Compound & System & Theory & Remark & Arrhenius activation energy of molecular desorption (250 °C) [eV] & Log10 of the rate constant of molecular desorption in s⁻¹ (150 °C) & Log10 of the rate constant of molecular desorption in s⁻¹ (250 °C) & Log10 of the rate constant of molecular desorption in s⁻¹ (350 °C) \\
\hline
a-SiO2 with a surface OH coverage of 4.1 per nm² & bis(tert-butylimido)bis(dimethylamido)molybdenum adsorbed on a full inhibitor layer of trimethoxy(propyl)silane (bound by Si(nPr)(OMe)3 + H* → SiC5H13O2* + CH4O; 2.8 per nm²), in-plane cell area 1.45 nm² & transition-state theory on optB88-vdW//r²SCAN+rVV10 & not checked against measurements; one patch of a glass that a learned potential made; the slab has a lower form; with estimated vibrations & 1.01 & 7.7 & 10.0 & 11.6 \\